Compound, System, Functional, Remark, Result
amorphous indium gallium zinc oxide with an atomic ratio of In:Ga:Zn = 1:1:2, "Ga atom (neighbours O at 1.82, 1.83, 1.85 and 1.85 Å; nearest metal Zn at 2.99 Å), pristine structure from quench run 8", r²SCAN ΔSCF, not checked against measurements; a learned potential made the glass, core-level Ga 2p binding-energy shift (relative to its element's mean in the defect-free film) -0.27 eV
pseudomorphic Al0.25Ga0.75N on GaN(0001), Ga atom (bonded to 3 N at 1.87 Å; 2.4 Å from the defect's centre; 6.0 Å into the Al0.25Ga0.75N from the interface at the N face (000-1) of GaN) at an N vacancy (charge +3; 6.1 Å into the Al0.25Ga0.75N from the interface at the Ga face (0001) of GaN) in a stack, HSE06 ΔSCF, atoms' shifts narrowly missed their lab check; one small model of the interface; the alloy is an ordered stand-in; includes this model's interface dipole, core-level Ga 2p binding-energy shift (relative to the mean line inside the GaN without the defect) 2.02 eV
monoclinic zirconium oxide, "gallium–carbon complex (GaZr–CO), charge +1, on the O site with 3 Zr at 2.05 to 2.16 Å, atom: Ga with 1 C at 1.89 Å and 4 O at 1.93 to 2.04 Å, part of the defect", r²SCAN ΔSCF, "such values missed their lab check, which had only other elements", core-level Ga 2p binding-energy shift (relative to Ga on Zr's site at charge -1) -0.31 eV; initial-state part of the Ga 2p shift (relative to Ga on Zr's site at charge -1) 0.01 eV; final-state (screening) part of the Ga 2p shift (relative to Ga on Zr's site at charge -1) -0.32 eV
aluminum nitride (AlN), "yttrium–gallium complex (YAl–GaAl), charge 0, atom: Ga with 4 N at 1.93 to 1.95 Å, part of the defect", r²SCAN ΔSCF, "such values missed their lab check, which had only other elements", core-level Ga 2p binding-energy shift (relative to Ga on Al's site at charge 0) -0.01 eV; initial-state part of the Ga 2p shift (relative to Ga on Al's site at charge 0) 0.03 eV; final-state (screening) part of the Ga 2p shift (relative to Ga on Al's site at charge 0) -0.04 eV